Simulation summary

SnZnPt (F-43m, no. 216); r²SCAN; total DOS at the Fermi energy calculated with SOC 0.37 per eV per atom
C24H12B2N4S4 (P-1); r2SCAN+rVV10; average QTAIM atomic volume of C 10.4 Å3; average QTAIM atomic volume of H 6.4 Å3; average QTAIM atomic volume of B 7.1 Å3; average QTAIM atomic volume of N 21.6 Å3; average QTAIM atomic volume of S 29.3 Å3
Sr2Si2Se5 (P21/c); r2SCAN+rVV10; atomic volume 25.7 Å3/atom
AuPd2Sr4 (Cm, no. 8); r²SCAN; calculated band gap 0.00 eV
Zr2CuNaSe5 (Cmcm, no. 63); HSE; calculated minimum direct band gap 1.16 eV; calculated energy gap including spin-orbit interaction 1.05 eV
RbC4N5 (P21/c); r²SCAN; C–N nearest-neighbor distance 1.16 Å; distance between nearest nitrogen atoms 1.32 Å; Rb–N nearest-neighbor distance 2.99 Å
Pd3MgSb (P2/m, no. 10); r²SCAN; resistivity–mean free path product along the worst axis 23.4 ×10⁻¹⁶ Ω m²
ScBa2O4 (I4/mmm, no. 139); r²SCAN (remark: metallic, and in good metals electrons carry most of the heat); κ_e at 300 K (Wiedemann–Franz, PBEsol) 2.4 W/mK; Pugh ratio (K/G) 2.13; longitudinal speed of sound 5.34 km/s; shear sound velocity 2.87 km/s; average acoustic velocity 3.20 km/s; Debye temperature 374 K; minimum lattice contribution to the thermal conductivity 0.95 W/mK
YSc4Zn5 (P4/mmm); r²SCAN; Fermi-level density of states 0.79 per eV per atom
InRu6Ta5 (P2/m, no. 10); r²SCAN; PDOS(E_F) of tantalum 5d orbitals per eV per atom of Ta 0.65; PDOS(E_F) of ruthenium 4d orbitals per eV per atom of Ru 0.59; PDOS(E_F) of indium 5s orbitals per eV per atom of In 0.021; PDOS(E_F) of indium 5p orbitals per eV per atom of In 0.21
MnTl2Br4Cl (P4/mmm, no. 123); r2SCAN+U+rVV10; magnetic moment on the manganese atom 4.02 Bohr magnetons; magnetic moment on the bromine atom -0.07 Bohr magnetons
C6H8Br2HgN2 (P-1); r2SCAN+rVV10; Pugh ratio (K/G) 2.30; longitudinal speed of sound 2.37 km/s; shear sound velocity 1.25 km/s; average acoustic velocity 1.39 km/s; Debye temperature 180 K; minimum lattice contribution to the thermal conductivity 0.51 W/mK
Dy5NiPb3 (P63/mcm); r²SCAN; formation enthalpy -0.67 eV/atom
AlNi6Co (P4/mmm, no. 123); r²SCAN; magnetic moment per atom 0.66 μB/atom
CuN4O10 (P21/m, no. 11); r2SCAN+rVV10; Pugh ratio (K/G) 1.87; longitudinal speed of sound 4.10 km/s; shear sound velocity 2.29 km/s; average acoustic velocity 2.55 km/s; Debye temperature 336 K; minimum lattice contribution to the thermal conductivity 0.95 W/mK
Al2Ca3N4 (C2/m, no. 12); r²SCAN; Al–N nearest-neighbor distance 1.85 Å; Ca–N nearest-neighbor distance 2.37 Å
Ru3Y3Ge2Si (P-62m, no. 189); r²SCAN; real permittivity ε′ at 633 nm 1.6; Im(ε) at 633 nm 16
tetragonal BaC2 (I4/mmm); r²SCAN; distance between nearest carbon atoms 1.25 Å; Ba–C nearest-neighbor distance 2.99 Å
MgAl4O7 (C2/c); r²SCAN; electron effective mass 0.42 m_0
Rh3Pu (Pm-3m, no. 221); r²SCAN; average QTAIM atomic volume of Pu 16.4 Å3; average QTAIM atomic volume of Rh 16.2 Å3
BiFe2Nb2Sb (Pm, no. 6); r²SCAN; atomic volume 17.9 Å3/atom
CdC2O2N2H6I2 (P-1); HSE; calculated minimum direct band gap 4.08 eV; calculated energy gap including spin-orbit interaction 3.92 eV; calculated smallest direct gap including spin–orbit coupling (SOC) 4.01 eV
ZnGe2Cl6 (C2/c, no. 15); r2SCAN+rVV10; energy above the convex hull 36 meV per atom; crystal binding energy relative to isolated atoms 3.04 eV/atom; calculated density 2.99 g/cm^3
GaTiSb (P4/nmm, no. 129); r²SCAN; resistivity–mean free path product along the worst axis 24.4 ×10⁻¹⁶ Ω m²; current spin polarisation P -8 %
Al2W (Cmcm, no. 63); r²SCAN; intensity reflection coefficient at 450 nm 49 %; intensity reflection coefficient at 550 nm 45 %; intensity reflection coefficient at 633 nm 45 %; intensity reflection coefficient at 650 nm 45 %
TaURb2S6 (R-3m, no. 166); r2SCAN+rVV10; electron occupation of the 3p subshell per sulfur atom 4.6; occupied S 3p band center relative to the valence band maximum -2.35 eV
Sn12Au4Ba (Im-3, no. 204); r²SCAN; plasma frequency 3.02 eV; v_F,rms 5.30 ×10⁵ m/s; product of electrical resistivity ρ and carrier mean free path λ 31.2 ×10⁻¹⁶ Ω m²
Ga4Ni5Sr2 (Fmmm, no. 69); r²SCAN; CIE L* 77; CIELAB a* 3; yellowness (b*) 11; colour coordinate C* (CIELAB) 12
Ag3Pd4Mn (I4/mmm, no. 139); r²SCAN; magnetic polarization J 0.44 T; degree of spin polarisation at the Fermi energy 10 %
SnAg2Ca8 (C2/m, no. 12); r²SCAN; plasma frequency 2.27 eV; v_F,rms 3.37 ×10⁵ m/s; product of electrical resistivity ρ and carrier mean free path λ 34.8 ×10⁻¹⁶ Ω m²; smallest intraband plasma frequency 1.92 eV; largest principal value of ω_p 2.43 eV; electrical resistivity times electron mean free path (ρ·λ) for transport along the best axis 30.6 ×10⁻¹⁶ Ω m²
KBi2CuS4 (Cmc21); HSE; calculated band gap 1.50 eV
BiRaKTeO6 (P4/nmm, no. 129); HSE; calculated minimum direct band gap 3.77 eV; calculated energy gap including spin-orbit interaction 2.29 eV; calculated smallest direct gap including spin–orbit coupling (SOC) 2.87 eV